Formula & Space group & Method & Offset of the smallest direct gap above the band gap calculated with PBEsol-1/2 [eV] \\
\hline
α-BaZn₂As₂ & - & PBEsol-1/2 & 0.00 \\
Ga2Te3 & Cc & PBEsol-1/2 & 0.11 \\
Mg2HgSe3 & Cc & PBEsol-1/2 & 0.00 \\
ordered Cd₀.₂₅Zn₀.₇₅Se & P-43m & PBEsol-1/2 & 0.00 \\